compound  symmetry  system  method  remark  E<sub>f</sub> [eV]
D019 Co<sub>3</sub>Pt  -  neutral interstitial C (C<sub>i</sub>), vs. pure elements, 24 atoms/cell  GGA-PBEsol  doubtful  0.95
CdAl2SnO6  P-3m1  neutral O vacancy (next to 1 Al), 30-atom cell, from the pure elements  SevenNet-l3i5+D3(BJ) (machine-learned potential)  -  2.20
AgHgF6  P-1  neutral F vacancy (site 2 of 3), 32-atom cell, from the pure elements  GGA-PBEsol  -  1.05
F<sub>6</sub>NaSrV  P312  neutral missing F atom (Va<sub>F</sub>), vs. pure elements, 27 atoms/cell  r²SCAN+D3(BJ)  -  5.90
AlIn<sub>6</sub>Mg<sub>5</sub>  Immm  neutral Mg-on-In antisite defect (Mg<sub>In</sub>) (next to 1 Al, 4 In and 7 Mg), vs. pure elements, 36 atoms/cell  r²SCAN  -  0.02
In7AlP6As2  R3m  neutral In vacancy (site 6 of 7), 48-atom cell, from the pure elements  GGA-PBEsol  -  2.80
Hf<sub>3</sub>N<sub>2</sub>Zr  P-3m1  neutral interstitial Zr (Zr<sub>i</sub>), vs. pure elements, 36 atoms/cell  SG4  doubtful: it includes the strain energy of another functional's geometry  5.71
Al<sub>8</sub>LaSc<sub>3</sub>  Cm  neutral La-on-Sc antisite defect (La<sub>Sc</sub>) (next to 12 Al and 4 Sc), vs. pure elements, 36 atoms/cell  r²SCAN-L  doubtful: it includes the strain energy of another functional's geometry  0.34
GaInSSe  Pmn2<sub>1</sub>  neutral missing S atom (v<sub>S</sub>), vs. pure elements, 32 atoms/cell  SOGGA11  doubtful: it includes the strain energy of another functional's geometry  1.75
Cd<sub>7</sub>HgSe<sub>7</sub>Te  Cm  neutral interstitial H (H<sub>i</sub>), vs. pure elements, 32 atoms/cell  GGA-PBEsol  -  1.20
As<sub>4</sub>Co<sub>3</sub>La<sub>2</sub>Pt  P-4m2  neutral missing Co atom (v<sub>Co</sub>) (4-fold site), vs. pure elements, 30 atoms/cell  PET-OMat-S (machine-learned potential)  -  -0.10
Lu<sub>2</sub>Te<sub>3</sub>  Fddd  neutral missing Lu atom (v<sub>Lu</sub>) (site 1 of 2), 40-atom host supercell, Te-rich regime  HSE  doubtful: it includes the strain energy of another functional's geometry  3.03
SnTa<sub>3</sub>V<sub>4</sub>  P4/mmm  neutral missing Ta atom (Va<sub>Ta</sub>) (site 3 of 3), vs. pure elements, 32 atoms/cell  LDA  doubtful: it includes the strain energy of another functional's geometry  3.71
Ti2TaRu6Al3  P-3m1  neutral Ti vacancy, 36-atom cell, from the pure elements  r²SCAN  -  5.29
Cd<sub>3</sub>Hg<sub>3</sub>S<sub>5</sub>Te  P3m1  neutral interstitial Cd (Cd<sub>i</sub>), vs. pure elements, 36 atoms/cell  GGA-PBEsol  -  0.91
PtS<sub>3</sub>SeSn  C2/m  neutral Pt-on-Sn antisite defect (Pt<sub>Sn</sub>) (next to 4 S and 2 Se), vs. pure elements, 48 atoms/cell  r²SCAN  -  -0.04